supported Cu_6 cluster on a graphene sheet, lowest in energy among the heaped or upright isomers
functional: r²SCAN+rVV10
r_min(Cu-Cu) within the cluster: 2.32 Å
nearest-neighbour distance to surface C: 2.12 Å
Q_Bader of the cluster: 0.26 e
total Hirshfeld spin moment of the cluster: 0.0 μ_B
metal–support adhesion energy of the whole cluster, with the free cluster held in its adsorbed shape (positive if bound): 1.54 eV

adsorbate-free Si(100) with buckled Si-Si dimers in a p(2×2) arrangement, C atom (bonded to 3 H and N; C-N 1.48 Å; one of 5 alike) of intact adsorbed HfCp(NMe2)3, coverage 0.85 × 10¹⁴ cm⁻²
functional: r²SCAN ΔSCF on r²SCAN+rVV10 geometries
remark: not checked against measurements; partly dissociated, with a bond stretched by over 18%
shift in C 1s core-electron binding energy (CEBE) from C coordinated to 3 H and one N in an isolated HfCp(NMe2)3 molecule: 0.40 eV
initial-state contribution to ΔEB(C 1s), referenced to the C site with one N and 3 H neighbors in Hf(C5H5)(NMe2)3(g): 2.04 eV
C 1s XPS shift, final-state part (ref. C bonded to 3 H and 1 N in HfCp(NMe2)3 gas): -1.64 eV

amorphous InGaZnO4, In atom (with a share of the trapped electrons; neighbours O at 2.13, 2.16, 2.16 and 2.37 Å; nearest metal Zn at 2.58 Å; 4.56 Å from the defect) at interstitial H (charge -1; as a hydroxyl; nearest metals Ga at 2.5 Å, Ga at 2.5 Å, Zn at 2.6 Å, Zn at 3.0 Å and In at 3.3 Å)
functional: HSE06 ΔSCF on r²SCAN geometries
remark: not checked against measurements; a learned potential made the glass; it may ionize in a larger cell; metals trap two of the electrons, and in HSE06 such forms are almost never as stable as charge +1; includes a lasting rearrangement of the glass; without the cell's charged background, about 0.2 eV higher per unit of positive charge
indium 3d core-level binding energy minus its mean value in the film without defects: -1.01 eV

elementary step CH3CH(CH3)NCCHNC(CH)CH3* → CH3CH(CH3)NCCHNC(C)CH3* + H* at the Al/Co-terminated (110) surface of CoAl
functional: harmonic transition-state theory on optB88-vdW//rev-vdW-DF2
remark: the same calculation in rev-vdW-DF2 missed its lab check on barriers
log10 kb (s⁻¹ per site, unit coverages) at 300 °C: 6.2